Computed values

The reaction Si-CH3 + HBr → Si-Br + CH4 of one molecule with one Si-CH3 bond in Si$_{27}$C$_{18}$O$_{45}$H$_{54}$ model of porous organosilicate glass (SiCOH) with two methyls for every three silicon atoms (before the molecule arrives at one representative 1.84 Å Si–C bond, attacked Si coordinated by 3 O and 1 C, leaving C by 3 H and 1 Si at 110°, 110° and 112° to that bond) was studied in r²SCAN+rVV10 (remark: the glass is a bond-switching model), where its Bader charge on Si at the site of attack equals 3.16 e and its Bader charge q(C) of the leaving atom equals -0.74 e.